Calculated properties

At the rev-vdW-DF2 level, the decomposition of surface-bound HCOOH to surface-bound CHOH and O on Ir(211) with 1.8 coadsorbed CH2CHCH2 per nm² (A = 1.09 nm²) (remark: not checked against measurements) shows a reaction energy relative to isolated adsorbed species, without coadsorbate interactions of -0.50 eV.
At the r2SCAN with a full core hole level, an O atom (neighbours Ga at 1.81 Å (which has 4 O), Ga at 1.94 Å (6 O), Ga at 2.00 Å (6 O)) in amorphous Ga2O3 (a-Ga2O3) (undefected host, quenched structure no. 5, broadening width 1 eV, energies corrected to reproduce the experimental peak in ZnO) (remark: not checked against measurements; a learned potential made the glass) shows an O K-edge XANES peak height (absolute cross section, peak 1 of 3) of 0.89 Mb, an O K-edge XAS intensity at the top of peak 2 of 3 (as a cross section) of 1.12 Mb and an absolute height of the 3rd of 3 oxygen K-edge absorption peaks of 0.44 Mb.
At the RPBE//r2SCAN+rVV10 level, the etch step *TaOCl + *Cl → TaOCl2(g) (the Ta is an adatom, and takes Cl from the terrace) on Cl-covered Ta(110) (4.9 Cl atoms per nm² on the terrace) (cell area 1.23 nm²) (remark: not checked against measurements; the open-shell product is less sure) shows a reaction energy to the separated products of 3.24 eV and an E_des(product) of 2.74 eV.
At the rev-vdW-DF2//r2SCAN+rVV10 level, the ligand transfer O* + COF2 → O-COF* + F*, which hands F to a top Zr atom (originally bonded to 6 O) on bare monoclinic ZrO2(-111) (1.33 nm² cell) (remark: not checked against measurements; a higher saddle may lie on the way; a lower path may exist; the ligand ends on another atom; the saddle covers only a later part of the step) shows an activation energy E_a, referenced to the adsorbed state of 0.14 eV and an energy of the transition state relative to the isolated reactants of -1.36 eV.
At the rev-vdW-DF2 level, the reaction Ru(acac)2(CO)2* → Ru(acac)2(CO)* + CO* on Ru(0001) precovered with 5.0 CH3 per nm² (1.59 nm² cell, acac: acetylacetonate) (remark: this method missed its lab check on clean surfaces' barriers) shows an intrinsic activation energy of the surface step, from the adsorbed reactant of 0.23 eV and a ΔE_TS relative to the clean surface (gas-phase reference for both) of 1.48 eV.
According to harmonic transition-state theory on RPBE//rev-vdW-DF2, AlH(CH3)2I* → AlH(CH3)2* + I* on Al/Cu-terminated η2-CuAl(001) (axes b < c < a) has a log10 of the rate constant of the forward reaction in s⁻¹ at 200 °C of 7.1, a log10 of the rate constant of the forward reaction in s⁻¹ at 300 °C of 8.0, a log10 of the rate constant of the forward reaction in s⁻¹ at 400 °C of 8.6 and a log10 of the backward rate constant in site⁻¹ s⁻¹ at 300 °C and unit coverages of 8.3.
According to PBE0-D3(BJ)/SMD//B3LYP-D4 with no outer waters, the aqueous conversion of [Au(C2H3O2)2(H2O)2]⁺ (square planar, singlet, ligand bound by 2 carboxyl O) to [Au(C2H3O2)(C2H4O2)(OH)(H2O)]⁺ (square planar, singlet, ligand bound by 2 carboxyl O, protonated at carboxyl O) (balanced by liquid water; ligand, in any protonation state: acetate) (remark: not checked against measurements) has a change in standard Gibbs free energy at 25 °C of 21.1 kJ/mol.
At the ωB97X-D3(BJ) level, the gas-phase abstraction Si(CH3)3(N(CH3)2) + O → Si(CH2)(CH3)2(N(CH3)2) + OH shows a C–H interatomic distance for the bond that reacts in the first reactant of 1.10 Å, a C-H Mayer BO (reacting bond, reactant 1) of 0.92 and a Hirshfeld charge of the reaction-site C atom in the first reactant of -0.24 e.
According to GGA-PBEsol, monoclinic ZrO2, space group P21/c, with Mg on 3.12% and W on 3.12% of cation sites (0 GPa, Zr30MgWO64 quasirandom supercell, single configuration) (remark: not checked against measurements) has an E − E_Pca2_1 of -50.5 meV per formula unit.
At the rev-vdW-DF2 level, the surface-bound N atom on a slab of CoSi(100) with Co and Si in the top layer (nitrogen overlayer of 10.3 atoms/nm² (8 per cell), most loosely bound atom at its most stable binding site, others left adsorbed) (remark: metastable, as a structure with another adatom moved lies over 1 eV lower) shows a z(N) − z(top atoms of clean surface) of 1.04 Å, a N–Si nearest-neighbour distance of 1.74 Å, a N–Co nearest-neighbour distance of 2.04 Å, a distance between N and its nearest N neighbour in the adsorbed layer of 2.59 Å and a net charge on nitrogen (Bader partitioning) of -1.70 e.
According to HSE, a C vacancy with added 4 H near the interface of nitrided SiO2 on the polar faces of 4H-SiC (nitrided SiO2/4H-SiC interface 1 (Si face, (0001)), 3.8 Å into the 4H-SiC) (remark: one site in one model; one charge is only metastable; this method missed its lab check) has a (+1/0) charge transition level above the VBM of 4H-SiC of -0.20 eV.
At the PBEsol + non-self-consistent spin-orbit coupling on rescaled r2SCAN geometries level, a free-standing (110) slab, 4.03 nm thick, of AlOs (space group Pm-3m) (19 atomic layers thick, [001] transport direction, T = 300 K) (remark: not checked against measurements) shows a ballistic conductance per unit width at E − E_F = -0.2 eV of 57.2 G₀/nm, a ballistic conductance per unit width at E − E_F = -0.1 eV of 56.1 G₀/nm, a ballistic conductance per unit width at E − E_F = +0.1 eV of 54.0 G₀/nm and a ballistic conductance per unit width at E − E_F = +0.2 eV of 48.9 G₀/nm.
According to r2SCAN with a full core hole, an O atom (neighbours Ga at 1.83 Å (which has 4 O), Zn at 1.98 Å (4 O), In at 2.09 Å (5 O)) in low-density non-crystalline InGaZnO4 (mass density 4.75 g/cm³) (undefected host, quenched structure no. 7, broadening width 1 eV, energies corrected to reproduce the experimental peak in ZnO) (remark: such values missed their lab check; a learned potential made the glass) has a leading-edge position of the O K-edge XAS at σ_abs = 0.25 Mb of 531.54 eV, a spectral centroid E_c of the oxygen K-edge absorption in the range 528 to 548 eV of 538.61 eV, an O K-edge XANES peak energy (peak 1 of 3) of 533.4 eV, an energy of the 2nd of 3 peaks in the O K-edge XANES of 536.4 eV and an energy position of peak 3 of 3 in the O K-edge absorption spectrum of 546.5 eV.
At the HSE06 on r2SCAN geometries level, a Ga atom (bonded to 4 O; 3.99 Å from the defect) at an O vacancy (charge +2; the missing O was bonded to 4 Zn; nearest metals Zn at 2.2 Å, Zn at 2.6 Å, Zn at 2.8 Å, Ga at 3.1 Å and Zn at 3.3 Å) in amorphous Ga-Zn oxide (Ga:Zn = 1:2) (remark: such values missed their lab check; a learned potential made the glass; includes a lasting rearrangement of the glass) shows a ⁷¹Ga quadrupolar coupling constant C_Q of 12.3 MHz.
At the GGA-PBEsol level, a free-standing (111) slab, 1.2 nm thick, of Ni (space group Fm-3m) (6-layer slab) (remark: this method missed its lab check on elements' work functions) shows a work function Φ of 5.22 eV.
According to RPBE//rev-vdW-DF2, CH3C(CH)O(ads) → CH3CCH(ads) + O(ads) on CoSi2(110) with mixed Co/Si termination (remark: not checked against measurements) has a reaction energy relative to isolated adsorbed species, without coadsorbate interactions of -1.02 eV.
At the RPBE at r2SCAN's lattice level, the (H_i–H_i) defect complex in c-BN (charge 0, C3v symmetry, local vibrational mode: the 2nd highest of 3, mainly a stretch of B-H) shows a harmonic vibrational frequency of 3180 cm-1.
At the r2SCAN with a full core hole level, an O atom (neighbours Ga at 1.79 Å (which has 4 O), Ga at 1.97 Å (5 O), In at 2.11 Å (6 O)) in amorphous InGaO_x (In/Ga = 1/2) (undefected host, quenched structure no. 7, broadening width 1 eV, energies corrected to reproduce the experimental peak in ZnO) (remark: such values missed their lab check; a learned potential made the glass) shows a leading-edge position of the O K-edge XAS at σ_abs = 0.25 Mb of 532.33 eV, a spectral centroid E_c of the oxygen K-edge absorption in the range 528 to 548 eV of 538.81 eV, an O K-edge XANES peak energy (peak 1 of 4) of 534.0 eV, an energy of the 2nd of 4 peaks in the O K-edge XANES of 535.8 eV, an energy position of peak 3 of 4 in the O K-edge absorption spectrum of 540.3 eV and an O K-edge XANES peak energy (peak 4 of 4) of 544.7 eV.
At the HISS + one-dimensional multiphonon theory with HSE06 coupling level, the Cr_Ti defect in tetragonal O3SrTi (μ_tot(q = 0) = 2 μB, μ_tot(q = -1) = 3 μB) (remark: the carrier changes its orbital on the way; depends on the cell's size; may include a distortion of the host itself; from an extrapolated curve; other routes probably dominate; such values missed their lab check badly, and real capture can be far faster) shows a direct multiphonon hole capture cross-section at 300 K, charge state -1 of 1.1e-15 cm².
At the r2SCAN+rVV10 level, the reaction AlBr* + F* + HBr(g) → AlBr2* + HF(g) at a top Al atom (originally bonded to 5 F) on α-AlF3(11-20) (1.39 nm² cell) (remark: not checked against measurements; a state may be metastable) shows a ligand-uptake reaction energy of 0.79 eV.
According to harmonic transition-state theory on rev-vdW-DF2, the reaction SiH3SiH2* → SiH3* + SiH2* on Si-terminated IrSi(011) (axes b < a < c) precovered with 10.2 F per nm² (A = 1.57 nm²) (remark: this method missed its lab check on clean surfaces' barriers; the surface itself rearranges; the layer rearranges into a lower form than its reference; an adsorbed state may be short-lived; the layer has a lower arrangement that the search missed; counts from the reactant's rearranged layer; the top may be too high, as its layer is in a higher form than the reactant's; the search may have missed a lower arrangement of the layer; may include a further rebuilding of the surface; the barrier may be far too high, as the top wasn't joined to the reactant; no saddle, as the path falls straight to the products) has a log10 of the rate constant of the forward reaction in s⁻¹ at 200 °C of -5.2, a log10 of the rate constant of the forward reaction in s⁻¹ at 300 °C of -2.3 and a log10 of the rate constant of the forward reaction in s⁻¹ at 400 °C of -0.3.
At the r²SCAN level, an Al vacancy near the interface of pseudomorphic Al0.5Ga0.5N on GaN(0001) (3.5 Å into the Al0.5Ga0.5N from interface 2, the N face, (000-1), of GaN against Al0.5Ga0.5N, at a site bonded to 4 N) (remark: one site in one model; a metastable level in HSE06; the defect moves or rebonds away from this site; not converged with the cell's size; the same calculation in HSE06 missed its lab check) shows an energy of the +3/+2 transition level relative to the valence-band edge of GaN of 0.32 eV.
According to harmonic transition-state theory on rev-vdW-DF2, the reaction CH2CHCHC* → CHCHCHC* + H* on Ni/Si-terminated NiSi(010) (axes b < a < c) (remark: this method missed its lab check on barriers; the surface itself rearranges) has a log10 of the backward rate constant in site⁻¹ s⁻¹ at 300 °C and unit coverages of 5.3.
According to r²SCAN, an O atom (bonded to 1 In, 1 Ga and 1 Zn at 1.80 to 2.07 Å) in amorphous multicomponent oxide with In, Ga and Zn cations in a mole ratio of 1:2:1 (no defects, quench #5) (remark: such values missed their lab check; a learned potential made the glass) has a ¹⁷O C_Q of -5.11 MHz and an asymmetry parameter η of the electric field gradient tensor of 0.69.
According to PBEsol on rescaled r2SCAN geometries, a free-standing (001) slab, 5.38 nm thick, of Al3Zr (space group I4/mmm) (D0₂₃ structure, symmetric Al-terminated slab of 37 layers, cut 2.14 Å above the next layer containing both Al and Zr) (remark: this method missed its lab check on elements' work functions) has a work function Φ of 4.20 eV.
At the HSE06 on r2SCAN geometries level, a Ga atom (bonded to 4 O; 3.69 Å from the defect) at interstitial H (charge +1; as a hydroxyl; nearest metals Ga at 2.4 Å, Zn at 2.5 Å, Zn at 2.5 Å, Ga at 2.6 Å and Ga at 2.8 Å) in amorphous Ga-Zn oxide (Ga:Zn = 5:1) (remark: such values missed their lab check; a learned potential made the glass; the sign means little, as η is near 1) shows a ⁷¹Ga quadrupolar coupling constant C_Q of 13.1 MHz.
According to ωB97X-D3(BJ), the gas-phase protolysis SiH(N(CH3)2)3 + HBr → SiBr(N(CH3)2)3 + H2 has a molar activation entropy from infinitely separated reactants along the singlet reaction path at 1 bar and 298 K of -147.9 J/(mol K) and a zero-point energy correction to the activation enthalpy from separated reactants (singlet pathway) of 7.5 kJ/mol.
At the binary-encounter-Bethe (BEB) theory on G0W0 levels//ωB97X-D3(BJ) level, gaseous Ti(NMe2)2(OH)2 (name: bis(dimethylamido)dihydroxotitanium) (remark: not checked against measurements) shows a peak electron-impact TICS of 25.7 Å² and an energy of the electron-impact ionisation cross-section maximum of 78 eV.
At the rev-vdW-DF2 level, the reaction Rh(CH2CHCHCH2)(Cp)* → Rh(CH2CHCCH2)(Cp)* + H* on Rh(111) precovered with 12.7 H per nm² (A = 1.57 nm²) (remark: this method missed its lab check on clean surfaces' barriers; an adsorbate's ring lies on the surface, and has nearly left its metal; an adsorbed state may be short-lived; the barrier may be too high, as the path starts above the reactants' lowest state) shows an intrinsic activation energy of the surface step, from the adsorbed reactant of 1.62 eV.
According to r²SCAN, a Ga atom (neighbours O at 1.83, 1.83, 1.86 and 1.88 Å; nearest metal In at 3.18 Å; 7.27 Å from the defect) at an O vacancy (charge +1; the missing O was bonded to 2 Ga and 1 Zn; nearest metals Ga at 1.9 Å, Zn at 2.3 Å, Ga at 2.4 Å, Zn at 3.1 Å and Ga at 3.5 Å) in amorphous multicomponent oxide with In, Ga and Zn cations in a mole ratio of 1:1:2 (remark: not checked against measurements; a learned potential made the glass; this method's Ga and In couplings were 30 to 70% too small in two measured radicals; the isotropic part lacks core polarization; this form is never the stable one in HSE06) has a ⁶⁹Ga isotropic HFC constant of 120 MHz, a smallest-magnitude principal value of the ⁶⁹Ga hyperfine tensor of 115 MHz, a principal value of A(⁶⁹Ga) with the second-largest magnitude of 115 MHz and a ⁶⁹Ga hyperfine coupling A_zz (largest-magnitude principal value) of 131 MHz.
At the r2SCAN ΔSCF on r2SCAN+rVV10 geometries level, a surface O atom (bonded to 2 Hf, and to Si of the adsorbate; 1.3 Å below the adsorbate-free surface's top heavy atom) beside intact adsorbed SiMe2Cl2 on am-HfO2 with a surface OH concentration of 6.7 per nm² (0.84 nm⁻² coverage) (remark: its lab check passed, but had no case like this; one small patch, and a learned potential made the glass; at best metastable, as a reacted form is lower; a bond of the surface opens) shows a binding energy E_b of the oxygen 1s level with respect to the vacuum level of the surface without adsorbates (calibrated to one measured line) of 535.74 eV, an O 1s binding energy shift relative to the substrate peak of 1.39 eV, an initial-state contribution to the O 1s core-level shift relative to the substrate peak of 0.84 eV and a final-state contribution to the O 1s core-level shift relative to the substrate peak of 0.55 eV.
According to HSE06-D3(BJ)//r2SCAN+rVV10, the reaction O-Pd(acac)* + N2H4 → O-Pd(NHNH2)* + Hacac (co-reactant's ligand exchange; following O-H* + Pd(acac)2 → O-Pd(acac)* + Hacac; the grafted Pd is bonded to one O and one OH of the surface) on α-cristobalite SiO2(101) with 4.9 single silanols per nm² (1.63 nm² cell) (remark: r2SCAN+rVV10 missed its lab check on barriers; a barrierless path may exist; its electronic state is in doubt; the path ends above the lowest product, and the step's own rise may be far lower) has an overall E_a (max. rise from any state to a later state, incl. desorption) of 2.78 eV.